Calculated properties

Formula & Symmetry & Case & Functional & Result \\
\hline
NpBr$_3$ & #176 & - & HSE06+SOC & largest spin moment on one atom 3.634 μB; largest orbital moment on one atom, in size 5.539 μB \\
Ce$_2$SeH$_4$ & #166 & - & HSE06 & largest spin moment on one atom 0.967 μB \\
Rb2NaFeBr6 & Immm & spins up-up-down & PBEsol & largest spin moment on one atom 3.760 μB; energy relative to the parallel start -20.59 meV per Fe atom \\
Cr$_4$ZrSe$_8$ & #164 & - & HSE06 & largest spin moment on one atom 3.067 μB \\